With DFT (PBEsol), we obtain for Ni at the Ga position (Ni_{Ga}) in Ga2SiO5 (Cmcm) (doped with 25% nickel) a net μ_spin per cell of 1 μ_B and a maximum atom-resolved spin moment of 0.698 μ_B. Calculations on N at the C position (N_{C}) (site 6 of 7) in Ti2Si5C7 (R3m) (doped with 14.3% nitrogen) with DFT-LDA (remark: doubtful) yield a net μ_spin per cell of 0.136 μ_B and a maximum atom-resolved spin moment of 0.128 μ_B. Calculations on a neutral missing Sc atom (V_{Sc}) in ordered Sc0.5Ga0.5N (R-3m) (28-atom host supercell) with DFT (PBEsol) (remark: doubtful) yield a net μ_spin per cell of 0.269 μ_B and a maximum atom-resolved spin moment of 0.027 μ_B. With HISS, we obtain for Bi at the Sn position (Bi_{Sn}) (site 2 of 4) in VSn4S3Se7 (P3m1) (1 out of 12) (remark: doubtful: the cells may differ in a second way, such as a distortion that only some of them made, so their differences needn't come from the stated change) a net μ_spin per cell of 3.557 μ_B. Calculations on a neutral Cr vacancy (site 1 of 2) in Cr4BiSe8 (R-3m) (26-atom cell) with HSE06 hybrid DFT yield a net μ_spin per cell of 16.9 μ_B and a maximum atom-resolved spin moment of 3.137 μ_B. Calculations on Mo at the Ga position (Mo_{Ga}) (4-fold site) in alpha-Ga4GeO8 (doped with 8.33% molybdenum) with DFT (PBEsol) (remark: doubtful: the moment doesn't fit the electron count, so bands are partly filled on this k-mesh) yield a net μ_spin per cell of 1.1 μ_B and a maximum atom-resolved spin moment of 0.624 μ_B. With DFT (PBEsol), we obtain for Ir at the Fe position (Ir_{Fe}) in L12 FePd3 (1 out of 8) (remark: doubtful) a net μ_spin per cell of 30.7 μ_B. Calculations on As at the S position (As_{S}) (site 1 of 2) in SrB2S4 (P2/m) (1 out of 16) with PBEsol+SOC yield a net μ_spin per cell of 0.997 μ_B, a maximum atom-resolved spin moment of 0.313 μ_B and a largest magnitude of the atomic orbital moment μL of 0.016 μ_B. With vdW-DF2, we obtain for Si substituting for Se in Bi2O2Se (I4/mmm) (1 in 5) a net μ_spin per cell of 1.997 μ_B. With DFT-LDA, we obtain for Br at the S position (Br_{S}) (site 6 of 8) in HfSn2PtS8 (P3m1) (1 out of 24) (remark: doubtful) a net μ_spin per cell of 0.103 μ_B and a maximum atom-resolved spin moment of 0.009 μ_B. Calculations on Se at the O position (Se_{O}) in Ca4NiO6 (R-3c) (1 out of 24) with DFT (PBEsol) yield a net μ_spin per cell of 2 μ_B. With DFT-LDA, we obtain for a neutral missing Mg atom (V_{Mg}) (site 1 of 2) in MgCO3 (P321) (45-atom host supercell) a net μ_spin per cell of 1.999 μ_B and a maximum atom-resolved spin moment of 0.143 μ_B. Calculations on a neutral missing In atom (V_{In}) (site 1 of 2) in In2Ga6N7As (P3m1) (48-atom host supercell) with r²SCAN+rVV10 (remark: doubtful: the moment doesn't fit the electron count, so bands are partly filled on this k-mesh) yield a net μ_spin per cell of 1.954 μ_B and a maximum atom-resolved spin moment of 0.469 μ_B. Calculations on a neutral Mg vacancy (site 1 of 3) in Mg5Ni3O8 (R-3m) (32-atom cell) with vdW-DF-C09 yield a net μ_spin per cell of 10 μ_B and a maximum atom-resolved spin moment of 1.499 μ_B. With r2SCAN meta-GGA, we obtain for a neutral Cl self-interstitial (Cl_{i}) in Cs2IrOCl5 (Cmcm) (36-atom host supercell) a net μ_spin per cell of 7 μ_B and a maximum atom-resolved spin moment of 0.880 μ_B. With DFT (PBEsol), we obtain for Cd substituting for Ir in NaBaIrH6 (F-43m) (1 in 4) a net μ_spin per cell of 0.999 μ_B and a maximum atom-resolved spin moment of 0.077 μ_B. With DFT (PBEsol), we obtain for Ti substituting for Sc in ScGaAlN3 (P3m1) (1 in 4) (remark: doubtful) a net μ_spin per cell of 0.122 μ_B and a maximum atom-resolved spin moment of 0.066 μ_B. Calculations on As at the Se position (As_{Se}) (site 1 of 5) in ordered Mg0.4Cd0.6Se (Cm) (1 out of 15) with r²SCAN+D3(BJ) yield a net μ_spin per cell of 1 μ_B and a maximum atom-resolved spin moment of 0.354 μ_B. Calculations on Nb at the U position (Nb_{U}) in Cs2UO4 (I4/mmm) (1 out of 5) with r2SCAN meta-GGA yield a net μ_spin per cell of 1 μ_B and a maximum atom-resolved spin moment of 0.173 μ_B. With WC, we obtain for Nb substituting for W in WN2 (Fd-3m) (1 in 8) (remark: doubtful) a net μ_spin per cell of 0.001 μ_B and a maximum atom-resolved spin moment of 0.000 μ_B. With r²SCAN+D3(BJ), we obtain for Zn at the In position (Zn_{In}) (next to 1 In and 3 S) in In2Ga2SSe3 (P3m1) (1 out of 8) (remark: doubtful: the moment doesn't fit the electron count, so bands are partly filled on this k-mesh) a net μ_spin per cell of 0.556 μ_B and a maximum atom-resolved spin moment of 0.034 μ_B. With RS-DDH, we obtain for In substituting for S (site 1 of 3) in HfS3 (P21/m) (4.17% In) (remark: doubtful) a net μ_spin per cell of 1 μ_B. With PBEsol+SOC, we obtain for Cr at the Fe position (Cr_{Fe}) in H4FeO2Br2 (C2/m) (1 out of 5) (remark: doubtful: the moment doesn't fit the electron count, so bands are partly filled on this k-mesh) a net μ_spin per cell of 19.69 μ_B, a maximum atom-resolved spin moment of 3.512 μ_B and a largest magnitude of the atomic orbital moment μL of 0.112 μ_B. Calculations on a neutral Se vacancy (site 3 of 4) in Hf3PtSe8 (C2/m) (36-atom cell) with r2SCAN meta-GGA (remark: doubtful) yield a net μ_spin per cell of 0.222 μ_B and a maximum atom-resolved spin moment of 0.085 μ_B. Calculations on a neutral Cs vacancy in Cs2KRhCl6 (Fm-3m) (40-atom cell) with r2SCAN meta-GGA yield a net μ_spin per cell of 1 μ_B and a maximum atom-resolved spin moment of 0.160 μ_B. Calculations on O at the N position (O_{N}) (site 5 of 6) in BaWN3 (P1) (1 out of 18) with DFT (PBEsol) yield a net μ_spin per cell of 1 μ_B and a maximum atom-resolved spin moment of 0.201 μ_B. Calculations on Mn at the Cu position (Mn_{Cu}) in Ti3Cu2O (P4132) (1 out of 8) with r2SCAN meta-GGA (remark: doubtful) yield a net μ_spin per cell of 0.117 μ_B. With optB88-vdW, we obtain for As at the O position (As_{O}) (site 2 of 4) in SrTa2O6 (Pnma) (1 out of 24) a net μ_spin per cell of 1 μ_B and a maximum atom-resolved spin moment of 0.485 μ_B. Calculations on Eu at the Ga position (Eu_{Ga}) in wurtzite GaN (P63mc) (1 out of 18) with TASK yield a net μ_spin per cell of 6 μ_B and a maximum atom-resolved spin moment of 6.018 μ_B. Calculations on Cl at the Te position (Cl_{Te}) in CoTeBr (Cm) (1 out of 12) with r2SCAN meta-GGA yield a net μ_spin per cell of 7 μ_B and a maximum atom-resolved spin moment of 2.283 μ_B. Calculations on Bi at the vanadium position (Bi_{V}) (9-fold site) in SrV3O7 (Pmmn) (1 out of 12) with vdW-DF yield a net μ_spin per cell of 10 μ_B and a maximum atom-resolved spin moment of 0.979 μ_B. Calculations on Nb at the Se position (Nb_{Se}) in β-GaSe (1 out of 16) with r²SCAN+D3(BJ)-ATM yield a net μ_spin per cell of 1 μ_B and a maximum atom-resolved spin moment of 0.820 μ_B.